Simulation summary

β-Si3N4(10-10) with surface group densities of 4.5 nm⁻² for NH2 and 4.5 nm⁻² for NH, etch step (*N)3SiF + HF(g) → (*N)2SiF2 + *NH (HF breaking the Si-N back bond, with a neighbouring group of the surface as the proton's relay), periodic slab with a lateral area of 1.32 nm² | transition-state theory on r²SCAN+rVV10 (remark: this method missed its lab check on barriers) | log10 of the elementary-step rate per free surface site in s⁻¹ from the gas at p = 1 Torr and T = 250 °C -7.5 | log10 of the elementary-step rate per free surface site in s⁻¹ from the gas at p = 1 Torr and T = 600 °C -3.4 | log10 of the rate constant in s⁻¹ for reaction from the adsorbed state at 25 °C -20.8 | log10 of the rate constant in s⁻¹ for reaction from the adsorbed state at 250 °C -6.5 | log10 of the rate constant in s⁻¹ for reaction from the adsorbed state at 600 °C 1.2